First-principles data

Within PBEsol+U+V (U and V by linear response), Li2NiFe2O5 (C2/m) (element: Fe) is found to have a largest atomic magnetic moment from PBEsol+U+V of 3.94 μB. Bi2FeAlO6 (R3) (element: Fe) was studied in PBEsol+U+V (U and V by linear response), where its largest atomic magnetic moment from PBEsol+U+V equals 3.89 μB. rhombohedral gallium molybdenum oxide Ga<sub>3</sub>MoO<sub>6</sub> (R-3) (element: Mo) was studied in PBEsol+U+V (U and V by linear response), where its largest atomic magnetic moment from PBEsol+U+V equals 1.66 μB. monoclinic zinc iron oxide Zn<sub>2</sub>Fe<sub>3</sub>O<sub>6</sub> (C2/m) (element: Fe) was studied in PBEsol+U+V (U and V by linear response), where its largest atomic magnetic moment from PBEsol+U+V equals 3.90 μB. Within PBEsol+U+V (U and V by linear response), monoclinic F<sub>5</sub>OTcV (P2/c) (element: Tc) is found to have a largest atomic magnetic moment from PBEsol+U+V of 1.52 μB. trigonal potassium cobalt iron oxide KCoFe<sub>3</sub>O<sub>7</sub> (P3) (element: Co) was studied in PBEsol+U+V (U and V by linear response), where its largest atomic magnetic moment from PBEsol+U+V equals 3.85 μB. Within PBEsol+U+V (U and V by linear response), monoclinic B<sub>2</sub>F<sub>2</sub>FeO<sub>3</sub> (Cm) is found to have a largest atomic magnetic moment from PBEsol+U+V of 3.44 μB. KV2F6 (P4/mmm) (element: V) was studied in PBEsol+U+V (U and V by linear response), where its largest atomic magnetic moment from PBEsol+U+V equals 2.12 μB. orthorhombic NO<sub>4</sub>PV<sub>2</sub> (Fdd2) (element: V) was studied in PBEsol+U+V (U and V by linear response), where its largest atomic magnetic moment from PBEsol+U+V equals 1.52 μB. Within PBEsol+U+V (U and V by linear response), Li5CoCl8 (Immm) (element: Co) is found to have a largest atomic magnetic moment from PBEsol+U+V of 2.92 μB.